{"compound": "gaseous SiMe(SH)", "system": "name: methyl(sulfanyl)silicon", "method": "G0W0@ωB97X-D3(BJ)//ωB97X-D3(BJ)", "binding energy of occupied level 1 counted down from the HOMO, degenerate levels counted once [eV]": 8.8, "binding energy of occupied level 2 counted down from the HOMO, degenerate levels counted once [eV]": 10.4, "binding energy of occupied level 3 counted down from the HOMO, degenerate levels counted once [eV]": 11.5, "binding energy of occupied level 4 counted down from the HOMO, degenerate levels counted once [eV]": 13.4, "binding energy of occupied level 5 counted down from the HOMO, degenerate levels counted once [eV]": 14.4, "binding energy of occupied level 6 counted down from the HOMO, degenerate levels counted once [eV]": 14.7}
{"compound": "gaseous Nb(SiH3)Cl4", "system": "name: tetrachloro(silyl)niobium", "method": "G0W0@ωB97X-D3(BJ)//ωB97X-D3(BJ)", "remark": "not checked against measurements", "binding energy of occupied level 1 counted down from the HOMO, degenerate levels counted once [eV]": 9.6, "binding energy of occupied level 2 counted down from the HOMO, degenerate levels counted once [eV]": 11.4, "binding energy of occupied level 3 counted down from the HOMO, degenerate levels counted once [eV]": 11.8, "binding energy of occupied level 4 counted down from the HOMO, degenerate levels counted once [eV]": 12.4, "binding energy of occupied level 5 counted down from the HOMO, degenerate levels counted once [eV]": 12.9, "binding energy of occupied level 6 counted down from the HOMO, degenerate levels counted once [eV]": 13.1}
{"compound": "W₂C", "space_group": "P-31m, trigonal", "system": "bound Cl–vacancy pair, with the vacancy on the W site,", "method": "RPBE on rescaled r²SCAN geometries", "remark": "not checked against measurements", "log10 of the vacancy concentration per host atom required to trap 50% of the Cl at 100 °C": -51.6, "log10 of the vacancy concentration per host atom required to trap 50% of the Cl at 400 °C": -28.9, "log10 of the vacancy concentration per host atom required to trap 50% of the Cl at 800 °C": -18.4}
{"compound": "W", "space_group": "Im-3m, cubic", "system": "aluminum as a solute on the (110) face, unreconstructed, with the step along [1-11], on the vicinal (5 4 -1) surface with terraces 11.6 Å wide, one Al per 8.2 Å of step, with Al as an adatom on the terrace", "method": "GGA-PBEsol", "remark": "converged only to about 0.04 eV", "work function change relative to the clean surface [eV]": -0.21}